formula, symmetry, case, functional, remark, result
PtZr₂Ge, "P2₁/m, no. 11", "(010) surface, 3.9 Å film", r2SCAN meta-GGA, -, work function Φ 3.83 eV
CdPSe₂S, "C2/m, no. 12", -, PET-OMat-S+D3(BJ) (machine-learned potential), without LO-TO splitting, highest phonon wavenumber at q = 0 (without LO–TO splitting) 541 cm-1